triclinic Hf₈O₃₂TaZr₇ (P1) by r2SCAN (remark: the magnetic order is undecided) → net magnetic moment 0.0 μB per atom
Ca3SnTe4 (Cmmm) by r2SCAN+rVV10 → net magnetic moment 0.0 μB per atom
rhombohedral Cr₃Te₈Ti (R3̄m) by r2SCAN+rVV10 → net magnetic moment 0.6 μB per atom
orthorhombic Ca₂O₄Sn (Pbam) by HSE06 → net magnetic moment 0.0 μB per atom
tetragonal Mo₄Ti (I4/m) by r2SCAN → net magnetic moment 0.0 μB per atom
triclinic HgO₃₂Si₈Zn₁₅ (P1) by r2SCANh → net magnetic moment 0.0 μB per atom
orthorhombic B₂BaBe₂O₆ (Fddd) by r2SCAN → net magnetic moment 0.0 μB per atom
tetragonal BaCu₂S₂ by r2SCAN+rVV10 → net magnetic moment 0.0 μB per atom
CaCu2Si2 (I4/mmm) by r2SCAN+rVV10 → net magnetic moment 0.0 μB per atom
tetragonal Ag₅LaY₄ (P4/mmm) by r2SCAN → net magnetic moment 0.0 μB per atom
orthorhombic NSnTi₃ (Cmcm) by r2SCAN → net magnetic moment 0.0 μB per atom
orthorhombic La₂S₃ (Pnma) by HSE06 → net magnetic moment 0.0 μB per atom